formula  system  method  remark  result
vapor-phase conversion of SiBr4 and GeH3 into SiBr3 and GeH3Br by an abstraction mechanism  -  ωB97M-V//ωB97X-D3(BJ)  -  heat of reaction ΔH at 298 K 25.3 kJ/mol; ΔG of reaction at 100 °C and 1 bar 16.0 kJ/mol; ΔG of reaction at 200 °C and 1 bar 13.3 kJ/mol; ΔG of reaction at 300 °C and 1 bar 10.6 kJ/mol; ΔG of reaction at 400 °C and 1 bar 7.9 kJ/mol
antiparallel bilayer of GaSe-type AlSe on SnS2 midway between AbC AccA and AbC BaaB stacking  sites lettered from the bottom, anions in capitals, strained to a common lattice  r2SCAN+rVV10  not checked against measurements  energy relative to AbC AccA stacking 16.16 meV per unit cell; vertical separation between the closest atomic planes of neighboring layers 3.330 Å; dipole potential step (upper vacuum relative to lower vacuum) 67.6 mV
amorphous gallium zinc oxide with an atomic Ga:Zn ratio of 1:1  O vacancy (charge +1)  HSE06 on r2SCAN geometries  not checked against measurements; a learned potential made the glass; such forms are almost never the stable ones; some sites may ionize in a larger cell; some sites aren't minima in HSE06  mean overall electron spin resonance rms line width due to In, Ga and H hyperfine structure across 37 sites 68.1 mT; minimum standard deviation of the full EPR spectrum due to In, Ga and H hyperfine coupling among 37 sites 2.1 mT; largest overall EPR linewidth (standard deviation) from In, Ga and H hyperfine interactions across 37 sites 173.3 mT; 1σ spread among 37 sites in the standard deviation of the whole electron spin resonance pattern due to indium, gallium and hydrogen hyperfine splittings 44.0 mT
thermal ALD of Mo on Mo(111) from MoH2Cp2, then H2O  doses: 10 Pa for 2 s then 100 Pa for 10 s, with 5 s purges  a mean-field microkinetic model on r2SCAN+rVV10//rev-vdW-DF2 (worse than guessing on published processes)  this model missed its lab check; the precursor already loosens a ligand as it lands; the model has no sink for the precursor's carbon, so any that stays limits growth; saturation is unsure, as dense layers rebuild the surface  onset temperature of the ALD window in a scan from 50 to 400 °C 350 °C